First-principles data

In5P3Sb2 (space group C2), (100) surface, 9.7 Å film; GGA-PBEsol; computed Eg 0.94 eV
HfAsP (space group No. 129), (100) slab, slab thickness = 3.6 Å; HSE; computed Eg 0.90 eV
Li2BeGe (space group No. 216); HSEsol; computed Eg 0.62 eV
MoRu2Al (space group No. 123), (110) slab, slab thickness = 8.4 Å; HSE; computed Eg 0.00 eV
MgCdHg2Se4 (space group No. 99); mBEEF; computed Eg 0.00 eV
SnP2O6F2 (space group No. 147), sheet, layer number N = 1; HSEsol; computed Eg 6.75 eV
V2SiN2S2 (space group No. 187); DFT-LDA; computed Eg 0.00 eV
Ru2RhCo2Al5 (space group No. 6); HSE; computed Eg 0.00 eV
Cs2TeCl4Br2 (space group No. 139), (100) slab, slab thickness = 7.5 Å; HSE; computed Eg 3.43 eV
CaPtNiGe2 (space group No. 22); HSE; computed Eg 0.00 eV
FePdSb4 (space group P21/c); HSE; computed Eg 0.00 eV
Sr2IrZn (space group R3m), (11-20) surface, 10.8 Å film; r²SCAN; computed Eg 0.00 eV
ilmenite-type zinc metatitanate (space group No. 148), (10-11) slab, slab thickness = 4.2 Å; r²SCAN; computed Eg 3.35 eV [measured: bulk ZnTiO3 (R-3): band gap = 3.1 eV]
Hf2IrSi2 (space group Immm), (100) surface, 7.5 Å film; GGA-PBEsol; computed Eg 0.00 eV
Mn3FeSn2F12 (space group No. 5); GGA-PBEsol (remark: doubtful: the gap is so narrow that the bands may be crossed or inverted); computed Eg 0.09 eV
Ru4SbAs3S4 (space group No. 1); HSE; computed Eg 1.73 eV
Sr3Cr2O8 (space group C2), (100) surface, 4.3 Å film; r²SCAN; computed Eg 0.52 eV
MgZr5Zn4 (space group P4/mmm), (101) surface, 6.5 Å film; r²SCAN; computed Eg 0.00 eV
Cd5SSeTe3 (space group No. 8), (010) slab, slab thickness = 4.4 Å; HISS; computed Eg 3.12 eV
In2AlP3 (space group No. 8), (010) slab, slab thickness = 18.3 Å; PBEsol+D3(BJ); computed Eg 1.07 eV
LuScV2O8 (space group No. 82); vdW-DF; computed Eg 2.60 eV
Mg2YNi (space group No. 63), (110) slab, slab thickness = 11.1 Å; HSE; computed Eg 0.00 eV
ordered Hf1.5Ti1.5Si2 (space group No. 38); SOGGA; computed Eg 0.00 eV
Rh4PtAl5 (space group P4/mmm), (110) surface, 6.2 Å film; r²SCAN; computed Eg 0.00 eV